DFT results

formula; symmetry; system; method; remark; result
low-density amorphous structure of InGaZnO4 at 4.75 grams per cubic centimetre; -; "O vacancy holding two H (charge +1; as two H on metals; the missing O was bonded to 2 In and 1 Ga; nearest metals Ga at 1.7 Å, In at 2.0 Å, In at 2.4 Å, Ga at 3.3 Å and Zn at 3.9 Å)"; HSE06 on r²SCAN geometries; "not checked against measurements; a learned potential made the glass; the structure isn't a minimum in HSE06; this form is never the stable one in HSE06"; "standard deviation of the full EPR spectrum due to In, Ga and H hyperfine splittings 29.1 mT; rms EPR linewidth ΔB_rms (whole pattern, In, Ga and H hyperfine structure, top-contributing nucleus left out) 21.8 mT; participation ratio P of the spin distribution (~170-atom cell, whole cell = 1) 0.021"
reaction Ru(acac)3* + H* → Ru(acac)2* + Hacac* on Ru(0001); -; Hacac: acetylacetone (enol), acac: acetylacetonate; harmonic transition-state theory on r²SCAN+rVV10//rev-vdW-DF2; "the same calculation in rev-vdW-DF2 missed its lab check on barriers; an adsorbed state has a lower form, perhaps behind a barrier; only an estimate, as no saddle converged"; "log10 k_fwd (s⁻¹ per site, unit coverages) at 200 °C 2.3; log10 k_fwd (s⁻¹ per site, unit coverages) at 300 °C 4.2; log10 k_fwd (s⁻¹ per site, unit coverages) at 400 °C 5.5"
amorphous SiO2 with 4.1 OH per nm²; -; "bis(ethylcyclopentadienyl)ruthenium adsorbed on a full inhibitor layer of butylphosphonic acid (bound by BuPO3H2 + OH* → PC4H10O3* + H2O; 3.4 per nm²), 1.45 nm² cell"; HSE06-D3(BJ)//r²SCAN+rVV10; "not checked against measurements; one patch of a glass that a learned potential made; the slab has a lower form"; molecular adsorption energy (negative if bound) -0.86 eV
CO2 on am-HfO2 with a surface OH concentration of 6.7×10¹⁴ cm⁻²; -; molecular adsorption, coverage 0.84 nm⁻²; r²SCAN+rVV10; "one small patch, and a learned potential made the glass; at best metastable, as a reacted form is lower in r2SCAN+rVV10"; "total Bader charge summed over the adsorbate atoms, net of nuclear charge -0.03 e; adsorption-induced vacuum level shift 0.02 eV"
Mo; Im-3m; Pt on Mo's site; GGA-PBEsol; this method missed its lab check; "formation energy relative to the unstrained crystal at -1.5% hydrostatic volume strain -9 meV; formation energy relative to the unstrained crystal at +1.5% hydrostatic volume strain 8 meV; ΔEf at -2% biaxial strain in the (110) plane -11 meV; ΔEf at +2% biaxial strain in the (110) plane 6 meV; ΔEf at -1% strain under uniaxial stress along [100] -9 meV; ΔEf at +1% strain under uniaxial stress along [100] -4 meV"